1. gas-phase silylation Co(acac)2 + SiHCl3 → Co(SiCl3)(acac) + Hacac, Hacac: acetylacetone (enol), acac: acetylacetonate: ωB97X-D3(BJ) r(Co–O) of the reacting bond in the first reactant 1.95 angstrom, Mayer bond index for the Co-O bond that reacts in the first reactant 0.97, Hirshfeld atomic charge on cobalt in reactant 1 0.43 e, r(H-Si) for the reacting bond of reactant 2 1.47 angstrom, Mayer bond order of the second reactant's reacting hydrogen–silicon bond 0.94
2. product complex of the gas-phase silylation Co(acac)2 + Si2H6 → Co(SiH3)(acac) + SiH3OC(CH3)(CHC(CH3)(O)), quartet; acac: acetylacetonate: ωB97X-D3(BJ) interatomic distance R(Co-O) for the bond cleaved during the reaction 2.06 angstrom, Mayer bond order (MBO) of the Co–O bond cleaved during the reaction 0.37, scissile Si–Si bond distance 4.28 angstrom, Mayer bond index of the scissile Si–Si bond 0.00, r_Co–Si (bond formed during the reaction) 2.41 angstrom, MBO(Co–Si) for the bond formed during the reaction 0.88